Computed values

Formula & Space group & System & Method & Result \\
\hline
tetragonal NiAu$_{2}$Zn & P4/mmm, #123 & neutral Au$_{\mathrm{Ni}}$ center, 32-atom cell, μ$_{i}$ = μ$_{i}$(pure element) & r²SCAN & E$_{f}$ -0.04 eV \\
orthorhombic Ti$_{3}$TaMo$_{8}$ & Immm, #71 & Fe$_{\mathrm{Mo}}$ center (next to 4 Mo, 1 Ta and 3 Ti), 1 out of 24 & r²SCAN & ΔE$_{sub}$ 0.74 eV \\